Compound  Space group  Functional  Frequency of the lowest Γ-point optical mode (negative values denote imaginary frequencies) [cm-1]
Ta2Au9Ni  P4/mmm  SevenNet-0 (machine-learned potential)  -79.06